| Formula | Space group | Case | Method | Remark | Substitutional energy [eV] |
|---|---|---|---|---|---|
| orthorhombic B4PAsSb2 | Pmm2 | Se on the As site, 1/8 substitution | r2SCAN meta-GGA | doubtful | 1.42 |
| monoclinic Ga2AlP3 | Pm | Sn on the Al site (site 1 of 2), 1/4 substitution | r2SCAN meta-GGA | - | 2.51 |
| Au2Ag | I4/mmm | Cd substituting for Ag, 1 in 9 | r2SCAN+SOC | doubtful: it includes the strain energy of another functional's geometry | -0.32 |
| Ga4NAs3 | Amm2 | Si substituting for Ga (next to 2 N), 1 in 16 | optPBE-vdW | doubtful: it includes the strain energy of another functional's geometry | -0.26 |
| trigonal CdAl2SnO6 | P-3m1 | Bi on the Cd site, 1/4 substitution | LAK | doubtful: it includes the strain energy of another functional's geometry | 0.55 |
| orthorhombic Nb2FePtSn2 | Fdd2 | P on the Sn site, 1/8 substitution | PET-OMat-S (machine-learned potential) | - | -0.08 |
| trigonal Mo2C | P-31m | Mg on the Mo site, 1/18 substitution | r2SCAN+rVV10 | - | 0.37 |
| monoclinic SbTeSe | C2/m | Pb on the Sb site, 1/12 substitution | SG4 | doubtful: it includes the strain energy of another functional's geometry | 0.11 |
| spinel GeCu2O4 | I41/amd | Ir on the Cu site, 1/8 substitution | r2SCAN+rVV10 | doubtful: it includes the strain energy of another functional's geometry | 2.54 |
| monoclinic ordered SnS1.5Se0.25Te0.25 | Cm | In on the Sn site (next to 5 S and 1 Te), 1/8 substitution | r2SCAN+rVV10 | doubtful: it includes the strain energy of another functional's geometry | 0.20 |
| monoclinic SnSi10C | Pm | P on the Si site (site 10 of 10), 1/40 substitution | r2SCAN meta-GGA | - | -0.23 |
| tetragonal SrTiO3 | - | Mo on the Sr site, 1/8 substitution | DFT (PBEsol) | - | 7.94 |
| Cd4Zn2STe5 | Cm | Se substituting for Te (site 1 of 5), 1 in 15 | DFT (PBEsol) | - | -0.47 |
| trigonal RbScGeBr6 | P312 | In on the Sc site, 1/6 substitution | r2SCAN meta-GGA | - | 3.90 |
| γ-GaSe | R3m | In substituting for Ga (site 2 of 2), 1 in 14 | PET-OMat-S+D3(BJ) (machine-learned potential) | - | 0.23 |
| hexagonal Pd5AuIn3 | P63/mcm | Zn on the Pd site (14-fold site), 1/20 substitution | TM | doubtful: it includes the strain energy of another functional's geometry | 0.04 |
| beta′-MoO3 | - | Re on the Mo site (site 2 of 2), 1/8 substitution | DFT (PBEsol) | - | 1.17 |
| rhombohedral CaTaAs2 | R-3m | La on the Ca site, 1/7 substitution | SOGGA11 | doubtful: it includes the strain energy of another functional's geometry | -0.90 |
| beta-MoGe2 | I4/mmm | Lu on the Mo site, 1/9 substitution | DFT (PBEsol) | - | 0.20 |
| tetragonal AgInS2 | - | Sc on the In site, 1/8 substitution | rev-vdW-DF2 | doubtful: it includes the strain energy of another functional's geometry | -2.90 |
| monoclinic InGaAl4Sb6 | Pm | Pb on the In site, 1/4 substitution | DFT-LDA | doubtful: it includes the strain energy of another functional's geometry | 1.04 |
| L12 Fe3Ga | Pm-3m | V substituting for Fe, 1 in 24 | GAM | doubtful: it includes the strain energy of another functional's geometry | 0.58 |
| cooperite (PtS) | - | Lu on the Pt site, 1/16 substitution | r2SCAN-L | doubtful: it includes the strain energy of another functional's geometry | -2.72 |
| orthorhombic Ag2CdGeS4 | Pna21 | Ga on the Cd site, 1/4 substitution | PET-OMat-S (machine-learned potential) | - | 0.37 |
| breyite (CaSiO3) | P-1 | Cu on the Ca site (site 3 of 3), 1/6 substitution | HSE06 hybrid DFT | - | 6.25 |
| tetragonal Ni5GaBi | P4/mmm | Ge on the Bi site, 1/4 substitution | r2SCAN meta-GGA | - | -0.53 |
| trigonal ordered Hf0.75Ti0.25S0.5Se1.5 | P3m1 | As on the Se site (site 4 of 6), 1/18 substitution | SevenNet-l3i5+D3(BJ) (machine-learned potential) | - | 1.73 |
| tetragonal PdNiGe | P4/nmm | Bi on the Ni site, 1/8 substitution | DFT (PBEsol) | - | 4.60 |
| tetragonal SrCu2O4 | I41/a | S on the O site, 1/16 substitution | MACE-MPA-0 (machine-learned potential) | - | 2.08 |
| orthorhombic LaCu2SnSb | Cmme | Pd on the Cu site (5-fold site), 1/12 substitution | SG4 | doubtful: it includes the strain energy of another functional's geometry | -0.93 |
| rhombohedral Sn3Ge4SeTe6 | R3m | As on the Se site, 1/4 substitution | r2SCAN meta-GGA | - | 0.86 |
| rhombohedral Mg2ScWO6 | R3 | Sr on the Mg site (site 2 of 2), 1/8 substitution | r2SCAN meta-GGA | doubtful | 0.44 |